First-principles data

InAlN2 (Pmc21) / PBEsol / formation energy from the elements -0.74 eV per atom
TaNBr (Cmmm), at 16 GPa / PBEsol / density of states N(E) averaged over approximately E$_{F}$ ± 0.2 eV 0.357 states/eV per atom